B3LYP-D4/C-PCM with 12 explicit outer waters run on NH₃ dissolved in water, singlet finished: average number of solute–outer water hydrogen bonds with the solute as donor = 0.3, average number of hydrogen bonds accepted from outer-sphere water molecules = 1
B3LYP-D4/C-PCM with 12 explicit outer waters run on aqueous C8H4O4²⁻, singlet; ligand, in any protonation state: phthalate finished: average number of solute–outer water hydrogen bonds with the solute as donor = 0.0, average number of hydrogen bonds accepted from outer-sphere water molecules = 8.3
B3LYP-D4/C-PCM with 12 explicit outer waters run on aqueous C6H4O7⁴⁻, singlet; ligand, in any protonation state: citrate finished: average number of solute–outer water hydrogen bonds with the solute as donor = 0.0, average number of hydrogen bonds accepted from outer-sphere water molecules = 13.3
B3LYP-D4/C-PCM with 12 explicit outer waters run on C₄H₇NO₄ dissolved in water, singlet, protonated at amine N and carboxyl O; ligand, in any protonation state: iminodiacetate finished: average number of solute–outer water hydrogen bonds with the solute as donor = 3, average number of hydrogen bonds accepted from outer-sphere water molecules = 6